DFT results

Compound & Space group & Case & Functional & Remark & Result \\
\hline
V_O near the m-ZrO$_2$(001)/a-SiO$_2$ interface & - & 0.5 Å into the monoclinic ZrO2 from interface 2, at a site bonded to 1 Si + 2 Zr, Fermi level at the VBM of monoclinic ZrO2, against O2 molecules & HISS & one site in one model; a nearby site is lower; a lower state of another sort isn't counted; not checked against measurements & formation energy, charge state +2 -3.29 eV \\
silicon carbodiimide nitride & Aea2, #41 & Pd substitutional on C ($\mathrm{Pd_{C}}$), chemical potentials referenced to the elemental phases & rev-vdW-DF2 with HSE06 band edges & not converged with the cell's size; not checked against measurements & formation energy (E$_F$ = E$_g$/2) 5.77 eV; stable charge state q at midgap E$_F$ -1 e \\
a Ge dangling bond (backed by two Si and one Ge) with N in place of the Ge near the interface of SiO2 on relaxed Si0.25Ge0.75(001) & - & 1.4 Å into the Si0.25Ge0.75 from interface 1 & TASK & one site in one model; one charge is only metastable; the same calculation in HSE06 missed its lab check & energy of the +2/+1 transition level relative to the valence-band edge of Si$_{0.25}$Ge$_{0.75}$ -0.64 eV; energy of the +2/0 transition level relative to the valence-band edge of Si$_{0.25}$Ge$_{0.75}$ -1.23 eV; energy of the +1/0 transition level relative to the valence-band edge of Si$_{0.25}$Ge$_{0.75}$ -1.82 eV; energy of the 0/-2 transition level relative to the valence-band edge of Si$_{0.25}$Ge$_{0.75}$ 0.86 eV; energy of the -1/-2 transition level relative to the valence-band edge of Si$_{0.25}$Ge$_{0.75}$ 0.91 eV \\
titanium-doped Hf$_{0.5}$Zr$_{0.5}$O$_2$ in the polar Pca2_1 phase, Ti on 12.5% of cation sites & - & (111)-oriented film at -2% epitaxial strain, biaxial, one Hf$_{14}$Zr$_{14}$Ti$_4$O$_{64}$ special quasirandom structure, uniform switching in which polar layers become spacers and vice versa & r²SCAN+rVV10 & this method missed its lab check; real films switch at far lower fields & E$_c$ (intrinsic, max. path slope, forward) 9.6 MV/cm; ideal coercive field from the steepest point of the switching energy profile, backward 9.9 MV/cm \\
HfO2 & Pca21 & In on Hf's site, charge +1, spin 1, about C1 symmetry, nucleus: In with 7 O at 2.06 to 2.44 Å, part of the defect, 2.33 Å from the atom with the most spin & HSE06 hybrid DFT & a lower, rearranged state exists; the electron may be partly the host's own & NQCC of ¹¹⁵In -185 MHz; quadrupolar asymmetry parameter η$_Q$ 0.89; Voronoi spin population of the atom -0.002 electrons; l = 0 projected spin population in the atom's PAW sphere -0.007 electrons; spin-up minus spin-down p occupation in the atom's PAW sphere -0.004 electrons; atomic d spin population ρ$_d$ (PAW sphere) 0.005 electrons \\
gallium(III) nitride & - & In-Ga pair ($\mathrm{In_{Ga}}$–$\mathrm{Ga_{i}}$), charge +3, atom: N with 3 Ga at 1.92 to 1.94 Å and 1 In at 2.10 Å, 2.1 Å from the defect & r²SCAN ΔSCF & such values missed their lab check & N 1s core-level binding energy shift from the defect-free crystal 0.80 eV; initial-state contribution to the N 1s core-level shift relative to the perfect crystal 0.88 eV; core-hole screening component of the nitrogen 1s XPS chemical shift vs. the defect-free crystal -0.08 eV \\
amorphous As2Se3 & - & reaction As-As + HF → As-F + H-As of one molecule with one As-As bond, at one 2.46 Å bond picked as typical, with the attacked As bonded to 2 Se and 1 As, and the leaving As to 2 Se and 1 As at angles of 88° and 105° to the bond, in the product & r²SCAN+rVV10 & a learned potential made the glass & As(attacked)–As(leaving) distance 3.86 Å; internuclear distance r between the attacked arsenic and the fluorine of the attacking molecule 1.82 Å; F(molecule)–H(transferred) distance 4.36 Å; As(leaving)–H(transferred) distance 1.53 Å \\
GaP (F-43m) with a substitutional cadmium concentration of 1.5×10²¹ cm⁻³ (6.25% of the gallium sublattice) & - & periodic dopants in charge state q = 0, undoped lattice parameters from r2SCAN, w/o SOC & r2SCAN meta-GGA & not checked against measurements & penetration of the Fermi level into the valence band of the impurity-free host with as many holes in a uniform negative background 0.333 eV \\
aluminium nitride & - & B-S pair ($\mathrm{B_{Al}}$–$\mathrm{S_{N}}$), charge +1, atom: S with 1 B at 2.06 Å and 3 Al at 2.23 to 2.26 Å, part of the defect & HSE06 ΔSCF on r²SCAN geometries & such values missed their lab check, which had only other elements & ΔE$_B$(S 2p) relative to S_N (q = +1) -0.13 eV \\
indium zinc oxide (amorphous, 1 In per 1 Zn) & - & In atom (with a share of the trapped electrons; neighbours O at 2.08, 2.11, 2.45 and 2.55 Å; nearest metal Zn at 2.55 Å; 1.84 Å from the defect) at an O vacancy (charge 0; the missing O was bonded to 1 In and 2 Zn; nearest metals Zn at 1.7 Å, In at 1.8 Å, Zn at 2.3 Å, Zn at 3.4 Å and Zn at 3.5 Å) & r2SCAN meta-GGA & such values missed their lab check, which had only other elements; a learned potential made the glass; the structure isn't a minimum in HSE06; the sign means little, as η is near 1 & C_Q(¹¹⁵In) -412 MHz; η$_Q$ 0.90 \\
a-InGaZnO$_4$ terminated by OH at an areal density of 6.9 nm⁻² & - & band of the antisymmetric Si-O stretch of O bonded to C and Si (mixed with the O-C stretch of CH2 bonded to C and O; skeletal bend at Si bonded to four O; one mode per cell) at the reacting site after the step O-H* + Si(OEt)4 → O-Si(OEt)3* + EtOH, cell area 1.2 nm² & DFT (PBEsol) & not checked against measurements; one small patch, and a learned potential made the glass; the product may have lower forms; rough, from few k-points & in-plane IR intensity per cell (x + y) 150 km/mol \\
indium(III) phosphide & - & Be-Sn pair ($\mathrm{Be_{In}}$–$\mathrm{Sn_{In}}$), charge 0, atom: P with 1 Be at 2.30 Å, 1 Sn at 2.54 Å and 2 In at 2.60 Å, 2.3 Å from the defect & r2SCAN meta-GGA & - & P Bader charge q (ground state) -0.98 e; defect-induced change in the Bader charge on phosphorus -0.16 e \\
monoclinic ZrO2 & P21/c & Ge on Zr's site next to Ti on Zr's site, charge +1, spin 1/2, about C1 symmetry, nucleus: Ge with 5 O at 1.86 to 1.97 Å, part of the defect, 2.82 Å from the atom with the most spin & PBEsol on HSE06 geometries & a lower, rearranged state exists; the isotropic part lacks core polarization & ⁷³Ge isotropic HF parameter a 5.12 MHz; uniaxial part (A∥ − A$_{iso}$)/2 of the Ge-73 hyperfine tensor 0.13 MHz \\
CHCHN(a) → C$_2$H$_2$(a) + N(a) on the Al-terminated (10$\bar{1}$1) face of Ni$_2$Al$_3$ & - & - & optB88-vdW//rev-vdW-DF2 & the same calculation in rev-vdW-DF2 missed its lab check; the surface itself rearranges; a much lower path may exist & E$_{TS}$ − E$_{IS}$, with the adsorbed reactant as initial state 1.20 eV \\
ordered Mg$_{0.5}$Zn$_{0.5}$Se & P$\bar{4}$m2, #115 & Er substitutional on Zn ($\mathrm{Er_{Zn}}$), ordered alloy, elemental reference states for all atomic chemical potentials & rev-vdW-DF2 with HSE06 band edges & the guest's 4f shell is frozen; not checked against measurements & formation energy (E$_F$ = E$_g$/2) -1.74 eV; stable charge state q at midgap E$_F$ 1 e \\
the reaction Mo(CH2CHCH2)Cp(CO)2* + O* → MoCp(CO)2* + CH2CH(CH2)O* on Mo(110) precovered with 9.1 O per nm² & - & 1.75 nm² cell & r²SCAN+rVV10//rev-vdW-DF2 & the same calculation in rev-vdW-DF2 missed its lab check on clean surfaces' barriers; the barrier may be too high, as the path starts above the reactants' lowest state; the layer rearranges into a higher form than its reference, and a lower one may exist; the barrier may be too low, as DFT didn't follow the whole path; DFT didn't follow the whole path & activation barrier from reactants adsorbed at infinite separation 2.18 eV \\
zinc-blende boron nitride & - & B-on-N antisite defect ($\mathrm{B_{N}}$), q = 0, S = 1, approx. Cs point group & HSE06 hybrid DFT & such values missed their lab check; the ground state is unsure; not corrected for spin contamination & D$_{SS}$ 7891 MHz; magnitude of the zero-field splitting parameter E (spin-spin contribution only) 505 MHz \\
single Pb atom on Te-deficient freestanding monolayer 1H-MoTe$_2$, one Te atom removed from the top surface & - & - & r²SCAN+rVV10 & this method missed its lab check & binding strength at the deepest site, measured from the isolated atom (positive if bound) 3.68 eV; ΔE$_{TS}$ for atom permeation, referenced to the gas-phase atom 0.64 eV; energy at the most stable site relative to bulk Pb -0.58 eV; saddle-point energy for Pb permeation through the sheet, relative to bulk Pb 3.74 eV; energy relative to an adatom on the pristine sheet at its deepest site -2.55 eV; energy at the through-sheet saddle point with respect to an adatom on the defect-free sheet 1.77 eV \\
indium zinc oxide (amorphous, 5 In per 1 Zn) & - & In atom (bonded to 6 O; to 7 O without the defect; 3.68 Å from the defect) at an O vacancy (charge +2; the missing O was bonded to 1 In and 2 Zn; nearest metals In at 2.2 Å, Zn at 2.3 Å, Zn at 2.5 Å, In at 3.2 Å and In at 3.7 Å) & r2SCAN meta-GGA & not checked against measurements; a learned potential made the glass; without the cell's charged background, about 0.2 eV higher per unit of positive charge; with the core hole its sign may differ & In 1s binding energy shift without final-state effects, relative to the In average in the defect-free film 0.20 eV; In 1s BE shift (initial state only, same atom, defective minus pristine) -0.04 eV \\
Ge-for-W substitution in amorphous WN & - & average over sites & PBEsol on r²SCAN geometries & not checked against measurements; a learned potential made the glass; some hops don't start from their lowest state; only 1 site gave a value; sites were chosen for an easy hop of the host's atom & solute–vacancy binding energy for an adjacent W vacancy (positive = attraction) -0.39 eV \\
single Ta adatom at an A step (with a square microfacet) of Cu(111) & - & - & RPBE & the adatom is metastable, as it's lower once it enters or rearranges the surface; functionals disagree on its spin & E$_{step}$ − E$_{terrace}$ (adatom at the lower step edge) -1.062 eV \\
beta-trisilicon tetranitride & - & P-vacancy pair ($\mathrm{P_{Si}}$–$\mathrm{V_{N}}$), N site with Si coordination number 3 and average bond distance 1.74 Å, supercell moment 1 μB for charge +1, 0 μB for charge 0 & DD-r²SCAN & one charge is never the lowest (negative U) & ΔQ (+1/0) 1.77 amu^½ Å; peak atomic displacement for the +1/0 charge-state pair 0.19 Å \\
C$_2$H$_5$(ads) on Rh(111) (1.9 CH3C5H4/nm² preadsorbed) & - & surface cell area 1.57 nm² & rev-vdW-DF2 & this method missed its lab check on clean surfaces & formation energy w.r.t. CH$_4$(g) + H$_2$(g) 1.01 eV \\
indium gallium oxide (amorphous, 1 In per 5 Ga) & - & Ga atom (bonded to 4 O; to 5 O without the defect; 2.87 Å from the defect) at interstitial H (charge -1; as a hydroxyl; nearest metals Ga at 2.3 Å, Ga at 2.5 Å, Ga at 2.6 Å, Ga at 2.7 Å and Ga at 2.9 Å) & LAK on r²SCAN geometries & such values missed their lab check; a learned potential made the glass; metals trap two of the electrons, and in HSE06 such forms are almost never as stable as charge +1; includes a lasting rearrangement of the glass; the sign means little, as η is near 1 & ⁷¹Ga quadrupolar coupling constant C_Q 9.5 MHz \\
bare Ta(110) slab & - & surface Ta atom (bonded to 10 Ta, and to 6 C of the adsorbate; 0.2 Å above the adsorbate-free surface's top heavy atom) beside intact adsorbed aniline, adsorption density 0.81 nm⁻² & r²SCAN+rVV10 & - & lower end of the Ta–Ta bond-length range 2.93 Å; longest Ta-Ta bond distance 3.44 Å; smallest r(Ta–C) to the adsorbed species 2.32 Å; maximum Ta–C bond distance to the adsorbate 2.49 Å \\
P-for-Nb substitution in amorphous NbN & - & average over sites & RPBE on r²SCAN geometries & not checked against measurements; a learned potential made the glass & ΔE$_{sub}$, reference: bulk P, bulk Nb 2.63 eV \\
CH$_2$CH$_2$OH on the (0001) face of ruthenium precovered by 1,3-cyclohexadiene at 1.9 per nm² & - & 1.59 nm² cell, chd: 1,3-cyclohexadiene & r²SCAN+rVV10//rev-vdW-DF2 & the same calculation in rev-vdW-DF2 missed its lab check on clean surfaces & formation energy relative to CH$_4$(g), H$_2$O(g) and H$_2$(g) 1.61 eV \\
calcium difluoride & Fm$\bar{3}$m, #225 & La-O pair ($\mathrm{La_{Ca}}$–$\mathrm{O_{F}}$), lowest-energy configuration for each charge state & r2SCAN meta-GGA & not checked against measurements & V$_{rel}$ (q = +1, E$_F$ = VBM) 12.3 Å3; relaxation volume ΔV$_{rel}$ of the +1 charge state, Fermi energy at the conduction band edge 23.1 Å3 \\
cubic Y2O3 & Ia-3 & Al on Y's site next to Si on Y's site, charge 0, spin 1/2, on the Y site with 6 O at a mean 2.28 Å and the Y site with 6 O at a mean 2.28 Å, about C1 symmetry, nucleus: Si with 4 O at 1.66 to 1.69 Å, part of the defect, 3.81 Å from the atom with the most spin & HSE06 hybrid DFT & this charge is never the stable one & Voronoi spin population of the atom 0.005 electrons; l = 0 projected spin population in the atom's PAW sphere 0.002 electrons; spin-up minus spin-down p occupation in the atom's PAW sphere 0.002 electrons \\
the gas-phase dissociation VCl3(NHtBu)⁺ → VCl3 + NHtBu⁺ (rearranged) & - & - & ωB97M-V//ωB97X-D3(BJ) & not checked against measurements; the double hybrid and the other functionals disagree; the ion is at best metastable & fragmentation energy at 0 K -0.92 eV \\
bilayer of GaSe-type Ga2SeTe (Te-Ga-Ga-Se from the bottom) on ZrSe2 sliding from AbC AccA to AbC BaaB stacking & - & atomic planes listed from the bottom, A/B/C for anions, layers strained to share one in-plane unit cell & r²SCAN+rVV10 & not checked against measurements; rough, as the gap is nearly or fully closed & shift in the vacuum electrostatic potential step, Δ(V$_{above}$ − V$_{below}$) -75.3 mV; 2D switchable OOP polarization (half the absolute change in dipole moment per area) 0.333 pC/m; interlayer binding energy (in AbC AccA stacking) 16.84 meV/Å²; E$_{barrier}$ for interlayer sliding out of AbC AccA stacking 25.76 meV per unit cell; energy barrier per interface area for sliding out of AbC AccA stacking 2.002 meV/Å²; E$_{barrier}$ for interlayer sliding out of AbC BaaB stacking 5.27 meV per unit cell \\
indium gallium oxide (amorphous, 2 In per 1 Ga) & - & O atom (bonded to 3 In and 1 Ga; 2.99 Å from the defect) at an O vacancy holding one H (charge +1; as H on metal; the missing O was bonded to 2 In and 2 Ga; nearest metals Ga at 2.0 Å, In at 2.0 Å, In at 2.2 Å, Ga at 2.5 Å and Ga at 3.7 Å) & r2SCAN meta-GGA & such values missed their lab check; a learned potential made the glass & nuclear quadrupole coupling constant C_Q of ¹⁷O 1.90 MHz; η$_Q$ 0.23 \\